Calculated properties

Q: What does RPBE//rev-vdW-DF2 give for CH3C(C)NC(a) → CH2C(C)NC(a) + H(a) on CoSi(100)-Co/Si?
A: The Ea from the adsorbed reactant is 0.95 eV.

Q: What does r²SCAN+rVV10 give for a single Ga atom on free-standing graphene with an N-doped divacancy (4 rim C atoms replaced by N) (where it lands) (remark: this method missed its lab check)?
A: The d⊥ from the sheet mid-plane is 0.01 Å.

Task: estimate the PBE0-D3(BJ)//ωB97X-D3(BJ) result for the gas-phase ion-pair formation e⁻ + P(OMe)2 → P(OMe)⁺ + OCH3⁻ + e⁻ (remark: not checked against measurements).
Answer: Eth (thermochemical, 0 K) 10.08 eV

Task: estimate the r²SCAN result for interstitial H at the θ-CuAl2 (112)[1-10] symmetric tilt grain boundary (1.21 solute atoms per nm²) (remark: not checked against measurements; may include another fault beside the boundary; a lower structure may exist).
Answer: energy of segregation from the same kind of site in bulk CuAl2 to the most stable site (negative if bound) -0.12 eV

Task: estimate the transition-state theory on optB88-vdW//r²SCAN+rVV10 result for the reaction N-H* + Ru(EtCp)2 → N-Ru(EtCp)* + EtCpH (Ru(EtCp)2 = bis(ethylcyclopentadienyl)ruthenium) at a full inhibitor layer of benzoic acid (bound by PhCOOH + NH2* → C7H5O2* + NH3; 4.3 per nm²), less one molecule per cell, on amorphous Si3N4 with 4.3 NH2 and 4.3 NH per nm² (1.16 nm² cell, gas at 10 Pa) (remark: not checked against measurements; from a constrained structure, not a true saddle; its edge-sharing tetrahedra may be unusually reactive; one patch of a glass that a learned potential made; the final products' energy is unknown; the slab has a lower form; with estimated vibrations).
Answer: log10(net TOF / s⁻¹) at 150 °C, without competing reactions -52.5, log10(net TOF / s⁻¹) at 250 °C, without competing reactions -42.8 and log10(net TOF / s⁻¹) at 350 °C, without competing reactions -36.1

Q: What does r²SCAN+rVV10 give for the reaction O-H* + MoO2Cl2 → O-MoO2Cl* + HCl at a full inhibitor layer of bis(dimethylamino)dimethylsilane (bound by SiMe2(NMe2)2 + H* → SiC4H12N* + C2H7N; 3.1 per nm²), less one molecule per cell, on a-Ta2O5 with an OH site density of 4.7 sites/nm² (1.27 nm² cell) (remark: one patch of a glass that a learned potential made; the slab has a lower form)?
A: The H–Cl distance between the reacting atoms in the transition state is 1.51 Å, the Mo–O distance between the reacting atoms in the transition state is 1.97 Å, the O–H distance between the reacting atoms in the transition state is 1.25 Å and the Mo–Cl distance between the reacting atoms in the transition state is 2.78 Å.

Q: What does r²SCAN give for nitrogen incorporated in place of oxygen in an amorphous In-Zn-O network (In-to-Zn ratio of 2 to 1) (at an O site originally bonded to Zn at 1.90 Å, In at 2.05 Å, In at 2.08 Å) (remark: a learned potential made the glass; not checked against measurements, and a related check on crystals missed; one site in one model; includes a lasting rearrangement of the glass)?
A: The ΔE for filling V_O with ½N2 (q = 0 → -1, EF = E_CBM, negative if favorable) is 1.10 eV and the ΔE for filling V_O with ½N2 (q = +2 → -1, EF = E_CBM, negative if favorable) is 2.14 eV.

Task: estimate the rev-vdW-DF2//r²SCAN+rVV10 result for the reaction O-H* + MoO2Cl2 → O-MoO2Cl* + HCl on native cobalt oxide, modelled as wurtzite CoO(0001) with 5.7 bridging OH/nm² (1.40 nm² cell) (remark: not checked against measurements; this method nearly closes the oxide's gap).
Answer: annealed-surface reaction energy, separated reactants to separated products -1.30 eV